Ga-Zn-O in the amorphous phase (Ga:Zn at. ratio 1:5), Zn atom (bonded to 4 O at 1.90 to 2.04 Å), defect-free, quenched sample 1; r2SCAN (remark: such values missed their lab check; a learned potential made the glass); C_Q(⁶⁷Zn): -18.9 MHz; electric field gradient asymmetry parameter: 0.10
a-MoO₃ surface (4.1 OH nm⁻²) representing the native oxide of molybdenum, reaction O-H* + HfCpCl3 → O-Hf(C5H5)Cl2* + HCl (HfCpCl3 = trichloro(cyclopentadienyl)hafnium), 1.46 nm² cell, gas at 10 Pa; transition-state theory on HSE06-D3(BJ)//r2SCAN+rVV10 (remark: not checked against measurements; one patch of a glass that a learned potential made); activation energy from the local Arrhenius slope for gaseous product desorption at 250 °C: 0.52 eV; common logarithm of k_des in s⁻¹ for the volatile product at 250 °C: 11.0
Cu (111), bare, reaction [CH3O3S]* + Ru(tmm)(CO)3 → [CH3O3S]Ru(tmm)(CO)2* + CO (Ru(tmm)(CO)3 = tricarbonyl(trimethylenemethane)ruthenium) at a full inhibitor layer of methanesulfonic acid (bound by MeSO3H → CH3SO3* + ½ H2; 5.4 per nm²), less one molecule per cell,, 1.48 nm² cell, gas at 10 Pa; transition-state theory on r2SCAN+rVV10 (remark: not checked against measurements; the reference layer relaxed to a lower form; with estimated vibrations); common logarithm of k_des in s⁻¹ for the volatile product at 250 °C: 11.1; decadic logarithm of the reaction probability per incident molecule at 250 °C: -16.3
wurtzite cadmium monosulfide (P6₃mc), Cr in an interstitial position (Crᵢ); r2SCAN+rVV10 with HSE06 band edges (remark: a lower state may be missing; a further charge may be stable); lowest stable charge state: 0.00 e